First-principles data

crystal, case, method, remark, log₁₀ of the barrier-crossing rate (s⁻¹ per free site) from the gas phase at 25 °C and 1 Torr, log₁₀ of the barrier-crossing rate (s⁻¹ per free site) from the gas phase at 250 °C and 1 Torr, log₁₀ of the barrier-crossing rate (s⁻¹ per free site) from the gas phase at 600 °C and 1 Torr, decadic logarithm of the barrier-crossing rate constant in s⁻¹ from the adsorbed state at 25 °C, decadic logarithm of the barrier-crossing rate constant in s⁻¹ from the adsorbed state at 250 °C, decadic logarithm of the barrier-crossing rate constant in s⁻¹ from the adsorbed state at 600 °C
α-cristobalite SiO2(101) with 4.9 OCH3 per nm², "etch step (*O)3Si(OCH3) + HF(g) → (*O)2SiF(OCH3) + *OH (HF breaking the Si-O back bond), simulation box with 1.63 nm² in-plane area", transition-state theory on rev-vdW-DF2//r2SCAN+rVV10, r2SCAN+rVV10 missed its lab check on barriers, -11.5, -5.6, -2.4, -9.0, 0.0, 4.7